Formula; Space group; System; Theory; Remark; Result; experiment
LaHf2Ni; P4/mmm; -; r²SCAN; without LO-TO splitting; top zone-centre optical mode 142 cm^-1; -
Au2Ga2Se3Te; R3m; on the lattice of Tl2Ga2Se3Te; r²SCAN+D3(BJ); -; "average nearest-neighbor distance ⟨dNN⟩ 2.486 Å; mean bond length between the Au site and its 4 nearest neighbours 2.552 Å"; -
SbO2At; Cmcm; +2% biaxial strain in the (001) plane, other dimensions held; HSE06+D3(BJ); -; computed energy band gap 0.0 eV; -
CuAgSe4O10; P-1; -; r²SCAN+D3(BJ); -; cell volume per atom 15 Å³/atom; -
Cd4BeTe5; R3m; +1% uniaxial strain along [0001]; r²SCAN; -; "unit-cell edge length a 4.493 Å; unit-cell parameter c 56.36 Å; density 5.543 g/cc; average nearest-neighbor distance ⟨dNN⟩ 2.725 Å; shortest bond length from Te to its first coordination sphere 2.435 Å; distance from tellurium to the furthest atom in its first coordination sphere 2.839 Å"; -
NiZnTe; F-43m; -; HSE06; -; computed energy band gap 0.0 eV; -
monoclinic Rb2CsKAg4S4; C2/m; (100) in-plane biaxial strain of +1%; evGW0@r²SCAN; -; computed energy band gap 1.3 eV; -
rhombohedral Sn3S2SeTe3; R3; -; HSE06; -; computed energy band gap 0.0 eV; -
orthorhombic In2Al3As3P2; Imm2; -; r²SCAN; without LO-TO splitting; top zone-centre optical mode 419 cm^-1; -
trigonal Sn3Ge4C; P3m1; -; r²SCAN; -; lowest zone-center optical phonon frequency (negative if imaginary) 34.76 cm^-1; -
monoclinic Sn2PtS4Se2; C2/m; -; rMS-RPBEl; -; computed minimum direct energy gap 1.335 eV; -
tetragonal Cs2TeO4; I4/mmm; constrained to the Rb2TeO4 lattice; PBEsol; without LO-TO splitting; top zone-centre optical mode 755 cm^-1; -
zinc-blende InP; F-43m; -; r²SCAN+D3(BJ); -; computed energy band gap 1.0 eV; band gap 1.42 eV
Pb3SnS4; R-3m; at 6 GPa; r²SCAN; without LO-TO splitting; top zone-centre optical mode 260 cm^-1; -
tetragonal Rb2SeCl4IBr; I4mm; (110) in-plane biaxial strain of +1.2%; HSE06; -; computed energy band gap 2.4 eV; -
trigonal InCdGaF6; P312; (0001) in-plane biaxial strain of +3.6%; PBE0+SOC; -; computed minimum direct energy gap 4.453 eV; -
orthorhombic MgIr3; Imm2; (001) in-plane biaxial strain of -2.25%; WC; -; "electronic density of states near the Fermi level (within about 0.2 eV) 0.459 states/eV per atom; Fermi-surface average of vF 5.675 10⁵ m/s"; -
half-Heusler TiCoSb; F-43m; -; LDA; -; computed energy band gap 1.1 eV; -
hexagonal Zr5VC2N4; P-6m2; -; HSE06; doubtful: it includes the strain energy of another functional's geometry; E_f -1.3 eV atom⁻¹; -
tetragonal ScRhAu2; P4/mmm; -; PET-MAD-S 1.6 (machine-learned potential); -; lowest zone-center optical phonon frequency (negative if imaginary) 91.28 cm^-1; -
tetragonal TiSiS4; I41/amd; -; TASK; -; hole effective mass (harmonic mean over directions) 0.976 m_0; -
tetragonal ordered CdS0.5Se0.5; I-42d; -; r²SCAN; -; E − E(P-4m2) -2.96 meV atom⁻¹; -
ZrRh2Ga; I4/mmm; -; PBEsol; -; "electronic density of states near the Fermi level (within about 0.2 eV) 0.280 states/eV per atom; Fermi-surface average of vF 6.725 10⁵ m/s; Hill-averaged shear modulus GH 70.55 GPa; polycrystalline Young's modulus (Hill) 189.5 GPa; elastic tensor component C11 253.9 GPa; elastic tensor component C12 173.1 GPa"; -
Sr2Fe2OSe2F2; I4/mmm; at 12 GPa; PBEsol; -; net magnetic moment μ 0.5 μB per atom; -
rhombohedral CuGaC4PN3; R3m; -; LDA; -; E_f 0.6 eV atom⁻¹; -
trigonal Ti3Mo2Ge3C8; P3m1; -; HSE06; -; computed energy band gap 0.0 eV; -
tetragonal PtAg3; P4/mmm; -; PBEsol; -; cell volume per atom 16 Å³/atom; -
CaGa2Si2; P-3m1; -; r²SCAN; -; "density 3.744 g/cc; unit-cell edge length a 4.120 Å; unit-cell parameter c 7.113 Å; mean bond length between the Ca site and its 12 nearest neighbours 3.267 Å"; -
tetragonal Ti2TaRh; P4/mmm; -; PBEsol+DMFT; -; "largest persistent d-electron local moment in the paramagnet 0.117 μB; highest instantaneous on-site magnetic moment of the d electrons 1.603 μB; mass enhancement factor 1.120"; -
tetragonal Na2BaSrBi2; P-4m2; -; HSE06; -; cell volume per atom 41 Å³/atom; -
Ni2AuCd; P4/mmm; -; PET-MAD-S 1.6 (machine-learned potential); without LO-TO splitting; top zone-centre optical mode 225 cm^-1; -
rhombohedral ordered Cd0.2Zn0.8Te; R3m; -; HSE06; -; computed energy band gap 1.8 eV; -